| formula | space group | case | theory | remark | result |
|---|---|---|---|---|---|
| MgCdS2 | Pm | - | BLYP | - | mean atomic volume 28 Å³/atom |
| HfSn3O8 | Pmmm | - | r2SCANh | - | theoretical band-gap energy 3.2 eV |
| KRbLi₂Cd₂O₄ | #8 | - | r²SCAN | - | low-frequency dielectric constant 10 |
| Hf₂ZrTiO₈ | #35 | -1.2% (001) biaxial strain | r2SCAN+rVV10 | - | energy difference ΔE with respect to the unstrained lattice 4.228 meV per atom; direction-averaged in-plane stress σip (positive for tension) -4.766 GPa |
| Pt5PdSi3 | Amm2 | - | MS-B86bl | - | N(E) within ~0.2 eV of EF 0.213 states/eV per atom |
| NaLiK2S2 | C2 | - | GGA-PBEsol | - | E_form -1.0 eV/atom |
| AlZr3Ti2 | P4/mmm | - | PET-OMat-S (machine-learned potential) | without LO-TO splitting | highest optical phonon frequency at Γ 264 1/cm |
| Na₃LiBe₂S₄ | #8 | - | HISS | - | theoretical band-gap energy 5.4 eV |
| palmierite-type Ba3Nb2O8 | R-3m | - | MACE-MPA-0 (machine-learned potential) | without LO-TO splitting | highest optical phonon frequency at Γ 811 1/cm |
| K₄CdAs₂ | #166 | pressure: 6 GPa | GGA-PBEsol | - | electron band mass 0.26 m0 |
| LiSbS2 | Pnma | - | SevenNet-0+D3(BJ) (machine-learned potential) | - | bulk modulus 35 GPa |
| TaW₃Ni₂ | #42 | - | HSE | without LO-TO splitting | highest optical phonon frequency at Γ 362 1/cm |
| Ti4InAlC2 | P-6m2 | - | GGA-PBEsol | without LO-TO splitting | highest optical phonon frequency at Γ 658 1/cm |
| low-pressure Mg₃BN₃ | - | pressure: 4 GPa | HSE | - | theoretical band-gap energy 2.6 eV |
| Zn₆S₂Te₃Se | #1 | - | r²SCAN | - | mean atomic volume 24 Å³/atom |
| Ti₃Nb₃Si₄ | #38 | - | GAM | - | N(E) within ~0.2 eV of EF 0.358 states/eV per atom |
| InGaAl₂Sb₂As₂ | #8 | +3.6% [010] uniaxial strain | GGA-PBEsol | - | lowest optical phonon frequency at Γ (imaginary shown as negative) 38.36 1/cm |
| Cd3Hg3Se5Te | P3m1 | -1.5% biaxial strain in the (10-10) plane | r²SCAN | - | mean atomic volume 30 Å³/atom |
| SnSTe | #24 | -3% [100] uniaxial strain | HSE | - | theoretical band-gap energy 1.8 eV |
| Cu4SSeTe2 | P3m1 | +2% biaxial strain in the (10-10) plane | MACE-MPA-0 (machine-learned potential) | without LO-TO splitting | highest optical phonon frequency at Γ 247 1/cm |
| GaAsO₄ | #20 | - | HSE | - | theoretical minimum vertical band gap 5.323 eV |
| Sn₄Si₃Ge₃ | #8 | - | SevenNet-0 (machine-learned potential) | - | mean atomic volume 27 Å³/atom |
| Zr₂PbGeS₆Se₂ | #8 | pressure: 6 GPa | HSE06+D3(BJ) | - | theoretical band-gap energy 0.9 eV |
| Ir5Rh | P4/mmm | - | SevenNet-l3i5 (machine-learned potential) | - | E_form 0.0 eV/atom |